{"compound": "Al(OiPr)3 adsorbed on α-cristobalite SiO2(101) with 4.9 single silanols per nm²", "system": "adsorbed as the whole molecule, 0.61 per square nanometre", "method": "rev-vdW-DF2//r2SCAN+rVV10", "remark": "the same calculation in r2SCAN+rVV10 missed its lab check; counts from the monomer, though the vapour can be largely dimers", "adsorption energy, defined as E(adsorbate/surface) − E(surface) − E(free adsorbate) [eV]": -1.94}